DFT results

compound  symmetry  system  method  result
Mn2RuPt  P4/mmm, no. 123  -  DFT-PBE  volume 13.6 Å³/atom
In(SH)S  Pmn21  -  DFT-r2SCAN  static relative permittivity 10.3
K2GeCl6  P6_3mc, no. 186  -  DFT-r2SCAN  mass density 2.56 g/cc; energy relative to the most stable decomposition products 26 meV/atom; cohesive energy Ec 3.06 eV per atom
Li2ZnGe  P6_3/mmc, no. 194  -  DFT-PBEsol  logarithmic average phonon frequency ω_log 17.1 meV; λ⟨ω²⟩ 124 meV²
Co8Be3B6  Cmmm, no. 65  no spin  DFT-r2SCAN  K0 251 GPa
SrCaGe  Pnma, no. 62  -  r2SCAN+rVV10  mass density 3.68 g/cc; energy relative to the most stable decomposition products -32 meV/atom; cohesive energy Ec 3.48 eV per atom
Cu2IBr  I-42d, no. 122  -  r2SCAN+rVV10  net spin moment 0.00 Bohr magnetons per atom
chalcopyrite CaGeN2  -  -  r2SCAN, at 300 K with vibrations  V(300 K) from r2SCAN with phonon contributions 13.30 Å³/atom
Ba4AuHgSb2  P4/mmm, no. 123  -  r2SCAN+rVV10  E_f -1.03 eV per atom
Tl2AsF5  Fmm2, no. 42  -  a fit to the RPA's screening (on r2SCAN's bands)  inverse screening radius 1.21 Å⁻¹
K5(CN2)2(N3)  I4/mmm  -  r2SCAN+rVV10  mass density 2.15 g/cc; energy relative to the most stable decomposition products 8 meV/atom; cohesive energy Ec 4.34 eV per atom
Ba2Ga3Al  Cm, no. 8  -  DFT-r2SCAN  volume 26.0 Å³/atom
Cs2RbSbO3  P2_1, no. 4  -  DFT-r2SCAN  volume 26.1 Å³/atom
LuReSi  Pnma  -  DFT-r2SCAN  fraction of incident solar radiation absorbed by a flat surface 48 %; LSPR quality factor −ε′/ε″ (λ = 633 nm) 0.00; reflectance R at λ = 633 nm 50 %; luminous transmittance in daylight (10 nm film) 21 %
Cs2PdBr6  P-3m1, no. 164  -  r2SCAN+rVV10  mass density 4.76 g/cc; energy relative to the most stable decomposition products 49 meV/atom; cohesive energy Ec 2.78 eV per atom
WMoSe4  P-6m2, no. 187  -  r2SCAN+D4  mass density 7.30 g/cc; energy relative to the most stable decomposition products 24 meV/atom
K3IF2  P-3m1, no. 164  -  DFT-r2SCAN  E_f -2.41 eV per atom
BiTe2  P-3m1  -  vdW-DF3-opt2  E_f -0.12 eV per atom
CrTeCl  P3m1, no. 156  -  r2SCAN+rVV10  me* 1.24 mₑ
NaMgF3  R3c, no. 161  -  DD-r2SCANH  difference between the lowest direct and fundamental band gaps (E_dir − Eg) in DD-r2SCANH 0.00 eV
ZnIn2P2O7  P-42_1m, no. 113  -  DFT-r2SCAN  E_f -1.92 eV per atom
Sr2Mg(BO3)2  R-3m, no. 166  -  DFT-r2SCAN  mass density 4.25 g/cc; cohesive energy Ec 6.20 eV per atom
TlC2O2  C2/m, no. 12  -  r2SCAN+rVV10  E_f -0.65 eV per atom
Sc2ReAg2  I4/mmm, no. 139  -  DFT-r2SCAN  volume 18.1 Å³/atom